rev-vdW-DF2//r²SCAN+rVV10 run on amorphous Al2O3 with 7.2 OH per nm², reaction O-H* + HfCp2Me2 → O-Hf(C5H5)Me2* + CpH (HfCp2Me2 = bis(cyclopentadienyl)dimethylhafnium), 1.11 nm² cell (remark: r2SCAN+rVV10 missed its lab check on barriers; a lower path may exist; one patch of a glass that a learned potential made; the slab has a lower form) finished: apparent barrier (transition state vs. separated reactants) = -0.06 eV
rev-vdW-DF2 on r²SCAN+rVV10 geometries run on organosilicate glass (SiCOH) with one methyl group to each Si (modelled as Si22C22O33H66), reaction Si-O + HCl → Si-Cl + H-O of one molecule with one Si-O bond, at one 1.65 Å bond picked for a low product, with the attacked Si bonded to 3 O and 1 C, and the leaving O to 2 Si at an angle of 128° to the bond (remark: barely checked against measurements; the glass is a bond-switching model; probably about 0.2 eV too low, to judge by coupled cluster on molecules) finished: relative TS energy ΔE_TS (w.r.t. the gas-phase reactant and guest-free glass) = 1.00 eV, activation energy relative to the molecule's lowest-energy state next to the bond = 1.16 eV
optB88-vdW//r²SCAN+rVV10 run on W(110) (clean surface), reaction [C4H10O3P]* + Mo(PhEt)2 → [C4H10O3P]Mo(PhEt)* + PhEt (Mo(PhEt)2 = bis(ethylbenzene)molybdenum) at a full inhibitor layer of butylphosphonic acid (bound by BuPO3H2 → PC4H10O3* + ½ H2; 5.4 per nm²), less one molecule per cell,, in-plane cell area 1.48 nm² (remark: not checked against measurements; from a constrained structure, not a true saddle; the reference layer relaxed to a lower form) finished: apparent barrier (transition state vs. separated reactants) = 2.56 eV, reaction barrier from the adsorbed state = 3.40 eV
rev-vdW-DF2//r²SCAN+rVV10 run on Ru(0001) (clean surface), reaction HfCp(NMe2)3 → C11H22HfN3* + H* (by C-H scission; HfCp(NMe2)3 = (cyclopentadienyl)tris(dimethylamido)hafnium) at a full inhibitor layer of hexanethiol (bound by HexSH → C6H13S* + ½ H2; 5.7 per nm²), less one molecule per cell,, in-plane cell area 1.57 nm² (remark: not checked against measurements; from a constrained structure, not a true saddle) finished: apparent barrier (transition state vs. separated reactants) = 4.68 eV, reaction barrier from the adsorbed state = 5.32 eV, E_TS(inhibited) − E_TS(uninhibited), each at its best site = 7.01 eV
optB88-vdW//r²SCAN+rVV10 run on β-Si3N4(0001) with 6.0 OH and 6.0 NH per nm², reaction O-[C3H9Si]* + Hf(NMe2)4 → O-Hf(NMe2)3* + [C3H9Si]NMe2 (Hf(NMe2)4 = tetrakis(dimethylamido)hafnium) at a full inhibitor layer of (dimethylamino)trimethylsilane (bound by SiMe3(NMe2) + H* → SiC3H9* + C2H7N; 2.0 per nm²), 1.50 nm² cell (remark: not checked against measurements; from a constrained structure, not a true saddle; the slab has a lower form) finished: apparent barrier (transition state vs. separated reactants) = 1.66 eV, reaction barrier from the adsorbed state = 2.38 eV
ωB97M-V//r²SCAN+rVV10 run on amorphous HfO2 with 6.7×10¹⁴ OH/cm², reaction O-H* + Hf(NMe2)4 → O-Hf(NMe2)3* + HNMe2 (Hf(NMe2)4 = tetrakis(dimethylamido)hafnium) at a full inhibitor layer of trimethoxy(phenyl)silane (bound by SiPh(OMe)3 + H* → SiC8H11O2* + CH4O; 2.5 per nm²), in-plane cell area 1.19 nm² (remark: not checked against measurements; from a constrained structure, not a true saddle; one patch of a glass that a learned potential made) finished: apparent barrier (transition state vs. separated reactants) = 3.35 eV, reaction barrier from the adsorbed state = 4.34 eV, E_TS(inhibited) − E_TS(uninhibited), each at its best site = 5.48 eV
r²SCAN+rVV10 run on bare TiN(100) slab, reaction [C5H7O2]* + Mo(NtBu)2(NMe2)2 → NMe2* + [C5H7O2]Mo(NtBu)2(NMe2)* (Mo(NtBu)2(NMe2)2 = bis(tert-butylimido)bis(dimethylamido)molybdenum) at a full inhibitor layer of acetylacetone (enol) (bound by Hacac → C5H7O2* + ½ H2; 3.4 per nm²), less one molecule per cell,, in-plane cell area 1.78 nm² (remark: not checked against measurements; an unconfirmed saddle) finished: apparent barrier (transition state vs. separated reactants) = 2.06 eV, reaction barrier from the adsorbed state = 2.90 eV
rev-vdW-DF2//r²SCAN+rVV10 run on amorphous SiO2 with 4.1×10¹⁴ OH/cm², reaction O-H* + HfCp(NMe2)3 → O-Hf(C5H5)(NMe2)2* + HNMe2 (HfCp(NMe2)3 = (cyclopentadienyl)tris(dimethylamido)hafnium) at a full inhibitor layer of butylphosphonic acid (bound by BuPO3H2 + OH* → PC4H10O3* + H2O; 3.4 per nm²), less one molecule per cell,, in-plane cell area 1.45 nm² (remark: not checked against measurements; a spectator ligand has slipped on or left its metal; one patch of a glass that a learned potential made; the slab has a lower form) finished: apparent barrier (transition state vs. separated reactants) = 0.34 eV, reaction barrier from the adsorbed state = 1.28 eV, E_TS(inhibited) − E_TS(uninhibited), each at its best site = 1.80 eV, reaction energy with the products still adsorbed, referenced to the separated reactants = 0.10 eV, overall reaction energy, separated reactants to separated products = -0.14 eV
optB88-vdW//r²SCAN+rVV10 run on Mo(110) (clean surface), reaction [C4H9O3P]H* + Mo(NtBu)2(NMe2)2 → [C4H9O3P]Mo(NtBu)2(NMe2)* + HNMe2 (Mo(NtBu)2(NMe2)2 = bis(tert-butylimido)bis(dimethylamido)molybdenum) at a full inhibitor layer of butylphosphonic acid (bound by BuPO3H2 → PC4H10O3* + ½ H2; 5.9 per nm²), in-plane cell area 1.54 nm² (remark: not checked against measurements; from a constrained structure, not a true saddle) finished: apparent barrier (transition state vs. separated reactants) = 5.54 eV, reaction barrier from the adsorbed state = 6.37 eV
HSE06-D3(BJ)//r²SCAN+rVV10 run on otherwise H-saturated 4H-SiC(000-1), reaction C2H4(g) → C2H4* (addition to dangling bonds; one C atom bonds to each site) at two neighbouring top atoms (bare C and bare C), in-plane supercell area 0.98 nm² (remark: r2SCAN+rVV10 missed its lab check on barriers; a spin crossing wasn't calculated; its electronic state is in doubt) finished: apparent activation energy (TS relative to the separated reactants) = -0.26 eV, activation energy for the back reaction = 3.64 eV
r²SCAN on r²SCAN+rVV10 geometries run on hydrogenated amorphous silicon carbide (a-SiC:H, 42 at.% H, Si40C44H60 cell), reaction Si-C + H2O → Si-OH + H-C of one molecule with one Si-C bond, r(Si–C) = 1.92 Å, one bond selected for low E_TS, attacked Si CN = 1 (H) + 3 (C), leaving C CN = 4 (Si), θ(Si–C–Si) = 82°/110°/130° to this bond (remark: barely checked against measurements; the glass is a bond-switching model; probably about 0.2 eV too low, to judge by coupled cluster on molecules) finished: relative TS energy ΔE_TS (w.r.t. the gas-phase reactant and guest-free glass) = 1.20 eV, activation energy relative to the molecule's lowest-energy state next to the bond = 0.99 eV
r²SCAN on r²SCAN+rVV10 geometries run on amorphous sp²-bonded BN, reaction B-N + NH3 → B-NH2 + H-N of one molecule with one B-N bond, lowest found in a search over such bonds (remark: barely checked against measurements; the glass is a bond-switching model; probably about 0.2 eV too low, to judge by coupled cluster on molecules) finished: relative TS energy ΔE_TS (w.r.t. the gas-phase reactant and guest-free glass) = -0.82 eV
r²SCAN+rVV10 run on hydroxylated wurtzite ZnO(0001) with 5.6 bridging OH/nm², reaction O-ZnEt* + O3 → O-Zn(CH2CH2-OOOH)* (oxidant's insertion; following O-H* + ZnEt2 → O-ZnEt* + C2H6; the grafted Zn is bonded to one O and one OH of the surface), in-plane supercell area 1.08 nm² (remark: not checked against measurements; a higher saddle may lie on the way; a spin crossing wasn't calculated; one determinant describes ozone poorly; the polar slab has an unscreened field) finished: apparent activation energy (TS relative to the separated reactants) = -0.47 eV, activation energy for the back reaction = 1.91 eV
rev-vdW-DF2 on r²SCAN+rVV10 geometries run on amorphous ZrSiO4, reaction Zr-O + H2O → Zr-OH + H-O of one molecule with one Zr-O bond, mean over 3 typical bonds (remark: barely checked against measurements; a learned potential made the glass; probably about 0.2 eV too low, to judge by coupled cluster on molecules; the search is unsure in glasses with a metal; at some sites the attacked bond doesn't fully break; at some sites a higher saddle may lie on the way; at some sites it includes a lasting rearrangement of the glass) finished: relative TS energy ΔE_TS (w.r.t. the gas-phase reactant and guest-free glass) = 1.29 eV
r²SCAN+rVV10 run on Cu(111) (clean surface), reaction [C6H6N]* + Hf(MeCp)2Me(OMe) → Me* + [C6H6N]Hf(MeCp)2(OMe) (Hf(MeCp)2Me(OMe) = methoxo(methyl)bis(methylcyclopentadienyl)hafnium) at a full inhibitor layer of aniline (bound by aniline → C6H6N* + ½ H2; 5.4 per nm²), less one molecule per cell,, in-plane cell area 1.48 nm² (remark: not checked against measurements; a higher saddle may lie on the way; a surface atom is drawn up, over an unknown barrier; an inhibitor lifts off the surface, over an unknown barrier; from a constrained structure, not a true saddle) finished: apparent barrier (transition state vs. separated reactants) = 1.43 eV, reaction barrier from the adsorbed state = 2.05 eV
r²SCAN on r²SCAN+rVV10 geometries run on silicon-rich hydrogenated amorphous silicon nitride (SiN:H) with 13% H (modelled as Si52N56H16), reaction Si-N + H2O → Si-OH + H-N of one molecule with one Si-N bond, at one 1.78 Å bond picked for a low transition state, with the attacked Si bonded to 3 N and 1 Si, and the leaving N to 3 Si at angles of 103° and 113° to the bond (remark: barely checked against measurements; the glass is a bond-switching model; probably about 0.2 eV too low, to judge by coupled cluster on molecules) finished: relative TS energy ΔE_TS (w.r.t. the gas-phase reactant and guest-free glass) = 0.02 eV, activation energy relative to the molecule's lowest-energy state next to the bond = 0.42 eV
optB88-vdW//r²SCAN+rVV10 run on amorphous Ta2O5 with 4.7×10¹⁴ OH/cm², reaction O-H* + Hf(NMe2)4 → O-Hf(NMe2)3* + HNMe2 (Hf(NMe2)4 = tetrakis(dimethylamido)hafnium) at a full inhibitor layer of trimethoxy(propyl)silane (bound by Si(nPr)(OMe)3 + H* → SiC5H13O2* + CH4O; 1.6 per nm²), less one molecule per cell,, in-plane cell area 1.27 nm² (remark: not checked against measurements; a higher saddle may lie on the way; an unconfirmed saddle; one patch of a glass that a learned potential made; the slab has a lower form) finished: apparent barrier (transition state vs. separated reactants) = -1.54 eV
HSE06-D3(BJ)//r²SCAN+rVV10 run on amorphous MoO3 with 4.1 OH/nm² (model of the native oxide on Mo), reaction [C2H3O2]* + Ru(tmm)(CO)3 → [C2H3O2]Ru(tmm)(CO)2* + CO (Ru(tmm)(CO)3 = tricarbonyl(trimethylenemethane)ruthenium) at a full inhibitor layer of acetic acid (bound by AcOH + OH* → C2H3O2* + H2O; 4.1 per nm²), in-plane cell area 1.46 nm² (remark: not checked against measurements; a structure isn't fully relaxed; from a constrained structure, not a true saddle; one patch of a glass that a learned potential made; the reference layer relaxed to a lower form) finished: apparent barrier (transition state vs. separated reactants) = 1.58 eV, reaction barrier from the adsorbed state = 2.16 eV
PBE0-D3(BJ) on r²SCAN+rVV10 geometries run on Zn2SiO4 in non-crystalline form, reaction Si-O + H2O → Si-OH + H-O of one molecule with one Si-O bond, at a representative 1.66 Å Si–O bond, with the attacked Si coordinated by 4 O, and the leaving O by 2 Si and 1 Zn at 120° and 121° to that bond (remark: barely checked against measurements; a learned potential made the glass; other bonds change too; probably about 0.2 eV too low, to judge by coupled cluster on molecules; the search is unsure in glasses with a metal; the highest of 2 saddles; includes a lasting rearrangement of the glass) finished: relative TS energy ΔE_TS (w.r.t. the gas-phase reactant and guest-free glass) = 1.47 eV